With r2SCAN, we obtain for the point defect P_Y in Y3Al5O12 garnet a closest phosphorus–oxygen distance, charge state -2 of 2.00 Å and a P dopant offset from the lattice site at q = -2 of 0.99 Å.